Calculated properties

With rev-vdW-DF2, we obtain for N–O bond scission of NO* to N* + O* over Cu(111) (remark: this method missed its lab check) an activation energy from the adsorbed reactant of 1.55 eV. Calculations on the band of the antisymmetric Si-C stretch of CH3 bonded to Si (mixed with the skeletal bend at Si bonded to two C, Cl and O; rock of CH3 bonded to Si; one mode per cell) at the reacting site after the step O-H* + SiMe3Cl → O-SiMe2Cl* + CH4 on a-SiO2 surface at a coverage of 4.1 OH/nm² (1.5 nm² cell) with GGA-PBEsol (remark: not checked against measurements; one small patch, and a learned potential made the glass; the product may have lower forms; rough, from few k-points) yield an IR intensity per cell summed over both in-plane directions of 140 km/mol. Calculations on tetragonal Ru2Al3 (space group I4/mmm) (r2SCAN structure) with LAK + Boltzmann transport with a constant mean free path (remark: not checked against measurements) yield an orbital MR (B ⊥ I, Bλ = 100 T nm, three-axis average) of 0.68 %, an orbital MR (B ⊥ I, Bλ = 1000 T nm, three-axis average) of 25 %, an orbital Δρ/ρ (B ∥ I, three-axis average, Bℓ = 100 T nm) of 0.14 % and an orbital Δρ/ρ (B ∥ I, three-axis average, Bℓ = 1000 T nm) of 7.1 %. Calculations on the C_O defect in triclinic HfZrO4 (space group P-1) (an ordered alloy, on the 2i site with 1 Hf + 2 Zr + 1 O neighbours at a mean 2.20 Å) with r²SCAN yield a QTAIM charge of the C atom with the defect in the +6 charge state of 2.34 e, a QTAIM charge of the C atom with the defect in the +4 charge state of 1.08 e, a QTAIM charge of the C atom with the defect in the +3 charge state of 0.50 e, a QTAIM charge of the C atom with the defect in the +1 charge state of -0.50 e, a QTAIM charge of the C atom with the defect in the -1 charge state of -1.46 e and a QTAIM charge of the C atom with the defect in the -2 charge state of -1.76 e. With RPBE, we obtain for a regular In-O bond near the interface of amorphous SiO2 on amorphous InGaZnO4 (model 2) (0.2 Å into the amorphous SiO2 from interface 2, total charge 0, reaction: In-O + H2O → In-OH + H-O) (remark: one path at one site in one model; the bonds that change differ from those named; not checked against measurements) a ΔETS vs. neutral site + H2O(g) of 1.44 eV and a final-state energy relative to the isolated neutral site and gas-phase H2O of 1.07 eV. Calculations on a free pair of neutral gallium and iodine atoms (lowest electronic state found, relative to the separate atoms) with scalar-relativistic CCSD(T) (remark: not checked against measurements) yield an interatomic potential energy U(r) at r = 1.3 Å of 48.91 eV, an interatomic potential energy U(r) at r = 1.4 Å of 32.04 eV, an interatomic potential energy U(r) at r = 1.5 Å of 20.60 eV, an interatomic potential energy U(r) at r = 1.6 Å of 12.73 eV, an interatomic potential energy U(r) at r = 1.8 Å of 3.521 eV and an interatomic potential energy U(r) at r = 2 Å of -0.831 eV. With HSE06 on r2SCAN+rVV10 geometries, we obtain for polar orthorhombic (Pca21) HfO2 with Al on 6.25% of the cation sites and Nb on 6.25% of the cation sites (stress-free, one quasi-random Hf28Al2Nb2O64 cell, lowest unconstrained path found for polarization reversal in 32 formula units) a computed energy band gap (at the transition state) of 4.81 eV. Calculations on gaseous IrF2Cl (name: chlorodifluoroiridium) with binary-encounter-Bethe (BEB) theory on Hartree-Fock orbitals with an ωB97M-V threshold (remark: not checked against measurements; Hartree-Fock's electronic state may differ from DFT's) yield a 12 eV total electron ionisation (EI) cross-section of 0.0664 Å², a 15 eV total electron ionisation (EI) cross-section of 0.606 Å², a 20 eV total electron ionisation (EI) cross-section of 2.19 Å², a 30 eV total electron ionisation (EI) cross-section of 5.14 Å², a 50 eV total electron ionisation (EI) cross-section of 7.97 Å² and a 70 eV total electron ionisation (EI) cross-section of 8.91 Å².